PBEsol predicts that a neutral Al antisite on the Ag site (5-fold site) in Ag2Al2Ba in P4/nmm, no. 129 (relative to the pure elements, supercell of 30 atoms) (remark: doubtful) has a formation energy of -0.22 eV.
HSE06 predicts that a neutral Hg antisite on the Zn site in F6Hg2OZn2 in Fd-3m, no. 227 (relative to the pure elements, supercell of 44 atoms) (remark: doubtful: it includes the strain energy of another functional's geometry) has a formation energy of 4.07 eV.
PBEsol predicts that a neutral missing Mo atom (next to 1 S, 2 Se and 3 Te) in a sheet of Mo2SSeTe2 (relative to the pure elements, supercell of 36 atoms) (remark: doubtful) has a formation energy of 4.75 eV.
LDA gives a neutral missing Li atom (4-fold site) in Li2SO4 (lithium sulphate) in Cmcm, no. 63 (relative to the pure elements, supercell of 42 atoms) (remark: doubtful: it includes the strain energy of another functional's geometry) a formation energy of 5.48 eV.
MACE-MPA-0 (machine-learned potential) predicts that a neutral missing Sn atom in CuPd2Sn in P4/mmm, no. 123 (relative to the pure elements, supercell of 32 atoms) has a formation energy of 1.68 eV.
PBEsol gives a neutral missing Rb atom (6-fold site) in Br6MnRb4 in R-3c, no. 167 (relative to the pure elements, supercell of 44 atoms) a formation energy of 3.33 eV.
TPSS gives a neutral Ge interstitial in GeSi13 in Cm, no. 8 (28-atom host supercell, Ge-rich regime) (remark: doubtful: it includes the strain energy of another functional's geometry) a formation energy of 3.78 eV.
r2SCAN+rVV10+SOC predicts that a neutral missing Ga atom in Ca5Ga2Mg in Fmmm, no. 69 (relative to the pure elements, supercell of 32 atoms) has a formation energy of 1.40 eV.
PBEsol predicts that a neutral Ti-on-Pt antisite (site 3 of 3) in Ti4CoPt3Si4 in Pm (24-atom cell, from the pure elements) has a formation energy of 1.44 eV.
HSE06 gives a neutral missing Te atom (site 3 of 3) in Cu2GeTe3 (copper germanium telluride) in Cc, no. 9 (relative to the pure elements, supercell of 36 atoms) (remark: doubtful: it includes the strain energy of another functional's geometry) a formation energy of 1.31 eV.
LDA predicts that a neutral missing Bi atom in BiGa2Sn2 in I4/mmm, no. 139 (relative to the pure elements, supercell of 25 atoms) (remark: doubtful: it includes the strain energy of another functional's geometry) has a formation energy of 0.42 eV.
r2SCAN+D4 predicts that a neutral missing Cu atom in Cd2CuGaS4 in Cm, no. 8 (relative to the pure elements, supercell of 32 atoms) has a formation energy of 1.05 eV.